Compound, Case, Method, Remark, Energy of mixing from ZrSnSe4 and HfSnSe4 as such sheets [meV/atom]
hafnium zirconium tin selenide HfZrSn2Se8, 2D form, hybrid DFT (HSE06), doubtful: it includes the strain energy of another functional's geometry, 0.155